Computed values

When Ag3SbS4 (Pmn21, #31) is calculated with HSE06 + spin-orbit coupling, the undoped Seebeck coefficient with scattering by density of states (600 K) is -1004 μV/K.

We ran r2SCAN on C14 Os2Y (P63/mmc, #194) and found that its width of hyperbolic range is 0.00 eV.

We ran r2SCAN+rVV10 on ZnAuCs2O (P21/m, #11) and found that its field gradient Vzz (Au) is -34.3 ×10²¹ V/m², its field gradient's asymmetry (Au) is 0.78, its quadrupole coupling size (Au) is 454 MHz and its highest NQR line (Au) is 249 MHz.

When Zn6AgPt2 (C2/m, #12) is calculated with r2SCAN, the field gradient Vzz (Pt) is -2.64 ×10²¹ V/m² and the field gradient's asymmetry (Pt) is 0.91.

When a substitutional Nb impurity at the Zr site in Pb2ZrTiO6 (lead zirconate titanate 50/50) (P4mm, #99) (defect formation energy minimized over growth conditions) is calculated with r2SCAN with HSE06 band edges (remark: further charges may be stable), the formation energy with Fermi level at valence band top (charge +1) is -2.16 eV, the formation energy with Fermi level at valence band top (charge 0) is 0.79 eV and the formation energy with Fermi level at valence band top (charge -1) is 4.40 eV.

We ran r2SCAN + spin-orbit coupling on MoBr3 (molybdenum(III) bromide) (P63/mcm, #193) and found that its orbital moments (spins along c, Mo) is -0.012 μB and its orbital moments (spins along [1 −1 0], Mo) is -0.011 μB.

When melt-quenched amorphous silicon-arsenic-antimony-sulfur (5 at.% Si, 9 at.% As, 10 at.% Sb and 76 at.% S) is calculated with HSE06 (remark: a learned potential made the glass; the network and its density may be an artifact of the potential), the calculated gap without tail states is 2.833 eV.

Experiment gives EuRu4Sb12 (Im-3) a Curie temperature of 4 K (filled skutterudite) and a Curie-Weiss temperature of 3 K (filled skutterudite). We ran r2SCAN+U on EuRu4Sb12 (Im-3) and found that its Curie temperature is 14 K, its mean field temperature is 16 K, its Curie Weiss temperature is 16 K and its magnon bandwidth is 1.7 meV.